According to GFN1-xTB (tight binding), Cu<sub>4</sub>CdHgBr<sub>8</sub> (space group Amm2) has a mean electron mass of 0.55 m_e.